Simulation summary

Task: estimate the HSE06 result for a •N≡Ga3 dangling bond with an added F, near the interface of Si3N4 on polar-face Al0.25Ga0.75N (1.0 Å into the Al0.25Ga0.75N from interface 2, the N face, (000-1), of Al0.25Ga0.75N against Si3N4) (remark: one site in one model; the site was built around H, so may be tight; a lower structure may be missing; the passivant doesn't stay bonded at the defect; the defect moves or rebonds away from this site; its depth differs with its charge; not checked against measurements).
Answer: binding energy (positive if bound) relative to interstitial F 6.0 Å into the Al0.25Ga0.75N, Fermi level at mid-gap of Al0.25Ga0.75N 1.25 eV and F trapping energy relative to the F interstitial 6.0 Å into Al0.25Ga0.75N (positive = bound), E_F = E_C of Al0.25Ga0.75N 1.06 eV